With DFT-r2SCAN, we obtain for Ca2SnTe3 [Immm] (+2% uniaxial strain along [010]) a maximum first-shell bond length around tin of 3.256 Å and a mean strain normal to the load axis of -0.216 %.